Simulation summary

When the reaction O-AlMe(OiPr)* + H2O → O-Al(OH)(OiPr)* + CH4 (co-reactant's ligand exchange; following O-H* + AlMe2(OiPr) → O-AlMe(OiPr)* + CH4; the grafted Al is bonded to two O of the surface) on amorphous InGaZnO4 with 6.9 OH per nm² (1.16 nm² cell) is calculated with r²SCAN+rVV10 (remark: one patch of a glass that a learned potential made), the Bader partial charge of the reacting aluminum atom at the transition state is 2.57 e, the Bader partial charge of the reacting carbon atom at the transition state is -0.60 e, the Bader partial charge of the reacting oxygen atom at the transition state is -1.31 e and the Bader partial charge of the reacting hydrogen atom at the transition state is 0.52 e.
We ran r²SCAN+rVV10 on the reaction acetone → acetone* (bound by its C and its O) on a-Al2O3 with a surface OH coverage of 7.2 per nm² (surface cell area 1.11 nm²) (remark: one patch of a glass that a learned potential made; the slab has a lower form) and found that its atoms-in-molecules (AIM) charge of the reacting Al atom at the transition state is 2.60 e and its atoms-in-molecules (AIM) charge of the reacting C atom at the transition state is 0.98 e.